Simulation summary

Compound, Space group, Method, Si–Si nearest-neighbor distance [Å], Distance between the nearest chromium and silicon atoms [Å], Cr–Cr nearest-neighbor distance [Å], Distance between the nearest scandium and silicon atoms [Å]
orthorhombic Sc2Cr4Si5, Ibam, r²SCAN, 2.36, 2.39, 2.47, 2.62